CuZn2MnS4 in I-42m | r2SCAN | E_form -0.81 eV per atom
SnCs2BrCl3 in I4mm, #107 | r2SCAN+rVV10 | E_form -1.80 eV per atom
AlInCu2Pt2Hf2 in P-4m2, #115 | r2SCAN | E_form -0.71 eV per atom
BaAcAlTe4 in P21/m | r2SCAN+rVV10 | E_form -1.50 eV per atom
InYSe3 in R3m, #160 | r2SCAN+rVV10 | E_form -1.41 eV per atom
Cu3Pt4 in C2/m, #12 | r2SCAN | E_form -0.13 eV per atom
PuY3K3Se8 in R-3m, #166 | r2SCAN+rVV10 | E_form -1.94 eV per atom
TiMnBa2S6 in R-3m, #166 | r2SCAN | E_form -1.67 eV per atom